Ga_Al near the a-Al₂O₃/a-InGa₃Zn₂O₈ interface, 0.3 Å into the amorphous Al2O3 from interface 2, at a site bonded to 4 O / TASK (remark: one site in one model; shallow levels aren't counted) / lowest-formation-energy charge state across the whole amorphous InGa₃Zn₂O₈ band gap 0.00 e